Calculated properties

| Crystal | System | Functional | Remark | Initial-state Ga 1s binding-energy shift (relative to its element's mean in the defect-free film) [eV] | Initial-state Ga 1s binding-energy shift (relative to the same atom without the defect) [eV] |
|---|---|---|---|---|---|
| InGaZnO₄ in the amorphous state | Ga atom (bonded to 5 O; 2.50 Å from the defect) at an O vacancy holding two H (charge +2; as one H on metal and a hydroxyl; the missing O was bonded to 2 In and 1 Ga; nearest metals Ga at 1.8 Å, In at 2.1 Å, In at 3.0 Å, Ga at 3.7 Å and Ga at 3.7 Å) | r2SCAN meta-GGA | not checked against measurements; a learned potential made the glass; without the cell's charged background, about 0.2 eV higher per unit of positive charge; with the core hole its sign may differ | 0.23 | 0.54 |